When TaWCo4 (P-6m2) is calculated with WC, the density of electronic states g(E) within roughly 0.4 eV on either side of the Fermi level is 1.452 states/eV per atom.
When PbSi11 (P3m1) is calculated with GFN1-xTB (tight binding), the density of electronic states g(E) within roughly 0.4 eV on either side of the Fermi level is 0.192 states/eV per atom.
When the point defect Cr_Ta in ZrTaTe4 (P-3m1, trigonal) (1 of 4 replaced) is calculated with rev-vdW-DF2, the density of electronic states g(E) within roughly 0.4 eV on either side of the Fermi level is 0.459 states/eV per atom, the near-EF spin polarization is -1.30 %, the total spin magnetic moment of the cell is 2.519 Bohr magnetons and the largest single-site spin moment (m_max) is 2.721 Bohr magnetons.
When the point defect Ti_Nb (site 3 of 5) in Nb5C2N3 (Cm, monoclinic) (1 of 15 replaced) is calculated with PBE, the density of electronic states g(E) within roughly 0.4 eV on either side of the Fermi level is 0.495 states/eV per atom.
When the point defect Ta_Hf in Cu3Au-type HfRh3 (1 of 8 replaced) is calculated with rev-vdW-DF2, the density of electronic states g(E) within roughly 0.4 eV on either side of the Fermi level is 0.892 states/eV per atom.
We ran PBE on Nb2Si3C5 (R3m, rhombohedral) and found that its density of electronic states g(E) within roughly 0.4 eV on either side of the Fermi level is 0.354 states/eV per atom.
We ran LDA on CoNi3Si8 (Pmmm, orthorhombic) and found that its density of electronic states g(E) within roughly 0.4 eV on either side of the Fermi level is 0.212 states/eV per atom.
We ran LDA on Hf2ZrTi3NiAl2 (Pm) and found that its density of electronic states g(E) within roughly 0.4 eV on either side of the Fermi level is 1.030 states/eV per atom and its formation energy referenced to the Amm2 phases of Hf3Ti3NiAl2 and Zr3Ti3NiAl2 is 4.253 meV per atom.
When BC8 Sn is calculated with PBEsol, the density of electronic states g(E) within roughly 0.4 eV on either side of the Fermi level is 0.296 states/eV per atom.
We ran r2SCAN+rVV10 on NaCuMoN2 (P-4m2) and found that its density of electronic states g(E) within roughly 0.4 eV on either side of the Fermi level is 0.496 states/eV per atom.
We ran r2SCAN on LiCuZr4S8 (I-4m2) and found that its density of electronic states g(E) within roughly 0.4 eV on either side of the Fermi level is 0.375 states/eV per atom.
When the point defect In_Si (next to 4 Co, 2 Ni and 3 Ti) in Ti3Co2NiSi3 (Amm2, orthorhombic) (x_In = 16.7%) is calculated with PBEsol, the density of electronic states g(E) within roughly 0.4 eV on either side of the Fermi level is 0.705 states/eV per atom.
We ran r2SCAN on the neutral point defect V_W (site 2 of 2) in Ta3W4 (R3, rhombohedral) (35-atom host supercell) and found that its density of electronic states g(E) within roughly 0.4 eV on either side of the Fermi level is 0.654 states/eV per atom.
We ran WC on LuNi2B2C (I4/mmm) (remark: doubtful: the average over energy may be far from the value at the Fermi level itself, and can even change the other way) and found that its density of electronic states g(E) within roughly 0.4 eV on either side of the Fermi level is 0.393 states/eV per atom.
We ran PBEsol on the point defect Ge_Si (5-fold site) in CaIn2Si2 (P2, monoclinic) (1 of 12 replaced) and found that its density of electronic states g(E) within roughly 0.4 eV on either side of the Fermi level is 0.216 states/eV per atom.
We ran PBE on the point defect Zr_W (site 2 of 3) in ordered W0.875Mo0.125 (P-4m2, tetragonal) (x_Zr = 14.3%) and found that its density of electronic states g(E) within roughly 0.4 eV on either side of the Fermi level is 0.617 states/eV per atom.
We ran PBEsol on pyrite-type PdAs2 and found that its density of electronic states g(E) within roughly 0.4 eV on either side of the Fermi level is 0.283 states/eV per atom.
When the point defect P_Ge in Si4Ge3C (P-43m, cubic) (1 of 12 replaced) is calculated with r2SCAN, the density of electronic states g(E) within roughly 0.4 eV on either side of the Fermi level is 0.115 states/eV per atom.
When the point defect Sb_Ge (site 6 of 7) in ordered Sn0.125Ge0.875 (R3m, rhombohedral) (1 of 28 replaced) is calculated with r2SCAN (remark: doubtful), the density of electronic states g(E) within roughly 0.4 eV on either side of the Fermi level is 0.115 states/eV per atom.
When the neutral point defect V_O in corundum-type Ti2O3 (R-3c, rhombohedral) (40-atom host supercell) is calculated with PBE, the density of electronic states g(E) within roughly 0.4 eV on either side of the Fermi level is 0.536 states/eV per atom.
We ran PBEsol on the point defect P_C in perovskite MgCNi3 (1 of 8 replaced) and found that its density of electronic states g(E) within roughly 0.4 eV on either side of the Fermi level is 0.577 states/eV per atom.
We ran PBE on TaTi3Si3Ge (Pmm2, orthorhombic) (biaxially strained by -1.2% in the ordered crystal's own (001) plane) and found that its density of electronic states g(E) within roughly 0.4 eV on either side of the Fermi level is 0.588 states/eV per atom.
When Cu3Al (Pmmn) is calculated with PBEsol, the density of electronic states g(E) within roughly 0.4 eV on either side of the Fermi level is 0.316 states/eV per atom.
When a neutral H interstitial in L12 Ag3In (Pm-3m) (32-atom cell) is calculated with PBEsol (remark: doubtful: the k-mesh, or the interpolation on it, may be too coarse), the density of electronic states g(E) within roughly 0.4 eV on either side of the Fermi level is 0.283 states/eV per atom.
When the neutral point defect Hf_Zr in ordered Hf0.5Zr0.5C (R-3m, rhombohedral) (28-atom host supercell) is calculated with PBE, the density of electronic states g(E) within roughly 0.4 eV on either side of the Fermi level is 0.155 states/eV per atom.
We ran LDA on LiAgAu2 (F222, orthorhombic) and found that its density of electronic states g(E) within roughly 0.4 eV on either side of the Fermi level is 0.249 states/eV per atom and its formation energy referenced to the I4/mmm phases of LiAg3 and LiAu3 is -28.31 meV per atom.
We ran LDA on NiPt7 (P4/mmm, tetragonal) (widely separated impurity pair) and found that its density of electronic states g(E) within roughly 0.4 eV on either side of the Fermi level is 1.575 states/eV per atom, its near-EF spin polarization is -15.28 %, its total spin magnetic moment of the cell is 3.784 Bohr magnetons and its largest single-site spin moment (m_max) is 0.770 Bohr magnetons.
When D023 ZrAl3 is calculated with rev-vdW-DF2, the density of electronic states g(E) within roughly 0.4 eV on either side of the Fermi level is 0.272 states/eV per atom.
When ReSnS2Te2 (Imm2, orthorhombic) is calculated with PBEsol, the density of electronic states g(E) within roughly 0.4 eV on either side of the Fermi level is 0.403 states/eV per atom.
When ordered W0.5Mo0.5N (P3m1, trigonal) (biaxially strained by -1.6% in the (0001) plane) is calculated with PBEsol, the density of electronic states g(E) within roughly 0.4 eV on either side of the Fermi level is 0.381 states/eV per atom.
We ran PBE+D3(BJ) on the point defect S_O (3-fold site) in Au2ZnSiO4 (P-3m1, trigonal) (1 of 16 replaced) (remark: doubtful) and found that its density of electronic states g(E) within roughly 0.4 eV on either side of the Fermi level is 0.524 states/eV per atom.
We ran PBEsol on IrCo3 (Cmmm, orthorhombic) and found that its density of electronic states g(E) within roughly 0.4 eV on either side of the Fermi level is 1.338 states/eV per atom, its near-EF spin polarization is -28.11 % and its largest single-site spin moment (m_max) is 1.790 Bohr magnetons.